Computed values

Crystal & Symmetry & Case & Theory & Remark & Result \\
\hline
wurtzite BeO & P63mc & interstitial Ni & DD-RSH-CAM & a lower state may be missing; this method missed its lab check on levels & FWHM at 300 K of the luminescence from hole capture by a centre of charge +1 0.98 eV \\
Si2ON2 & Cmc21 & Cd on Si's site & DD-RSH-CAM & - & 300 K emission peak width (FWHM) for capture of a CBM electron by the -1 charge state 0.81 eV \\
ordered In$_{0.125}$Al$_{0.875}$N & Cm, no. 8 & indium-site gadolinium, ordered alloy & DD-RSH-CAM & - & 300 K emission peak width (FWHM) for capture of a CBM electron by the +1 charge state 0.60 eV \\
wurtzite gallium(III) nitride & P6$_3$mc, no. 186 & gallium-site copper & HSE06 & this method missed its lab check on levels & 300 K emission peak width (FWHM) for capture of a CBM electron by the 0 charge state 0.43 eV \\
HfZrO4 & P21 & C on Hf's site, an ordered alloy & DD-RSH-CAM & a charge may not be stable & 300 K emission peak width (FWHM) for capture of a CBM electron by the +1 charge state 0.75 eV \\
cubic aluminum arsenide & - & arsenic-site oxygen & HSE06 & a charge may not be stable; this method missed its lab check on levels & FWHM at 300 K of the luminescence from hole capture by a centre of charge 0 0.40 eV \\
YAG (Y3Al5O12) & Ia-3d & Ta on Y's site & DD-RSH-CAM & - & FWHM at 300 K of the luminescence from hole capture by a centre of charge +1 0.72 eV \\
tetragonal PbTiO3 & P4mm & In on Ti's site & DD-RSH-CAM & this method missed its lab check on levels & 300 K emission peak width (FWHM) for capture of a CBM electron by the 0 charge state 0.57 eV \\